DFT results

Compound  Space group  Theory  Mean ε2 over 800–2500 nm (interband only, no Drude term)
Pd6Cu5Ga  Cmmm  r²SCAN  29